First-principles data

SrFeIrO6 (P312) by r2SCAN => mass that the first step gives off as O2 1.7 %